Computed values

crystal	space group	system	method	remark	work function Φ [eV]
Ca2RhGeSn(010) surface	C2/m	8.8 Å thin film	HSE06	-	3.31
Co3Ga2Ge2(100) surface	Immm	5.8 Å thin film	optB88-vdW	-	4.94
La6GaSn2	-	thin (10-10)-oriented layer, thickness ≈ 7 Å, indices referred to the ordered cell	PBEsol+SOC	-	2.89
BaAg5Zn2(010) surface	Immm	11.4 Å thin film	HSE06	-	3.48
FeCoGa(100) surface	I4mm	7.1 Å thin film	HSE06	doubtful	3.56
MgCu2Zn4	R-3m	(10-11) surface, 10.8 Å film	WC	doubtful: the cells may differ in a second way, such as a distortion that only some of them made, so their differences needn't come from the stated change	3.88
FeCoAl2(110) surface	Fm-3m	4.0 Å thin film	PBEsol	-	4.55
ε-Cu3Sn	Pmmn	(001) surface, 4.8 Å film	vdW-DF2	-	4.74
AuCuIn4(101) surface	P4/mmm	14.8 Å thin film	r2SCAN+D4	-	4.13
Ti3Se4(110) surface	C2/m	13.3 Å thin film	PBEsol	-	4.48
Ag3Al(11-20) surface	P-6m2	7.2 Å thin film	PBEsol	-	4.38
TbNi2P2(100) surface	I4/mmm	3.8 Å thin film	PBEsol	-	3.90